Computed values

Within PBE plus HSE06's difference at one k-point, with HSE06 band edges, the Te–Ga pair in 2 µm thick Si doped to 1 × 10¹⁵ cm⁻³ is found to have a first trap level above E<sub>v</sub> of 1.00 eV and a depth of the last defect level below the CBM of 0.154 eV.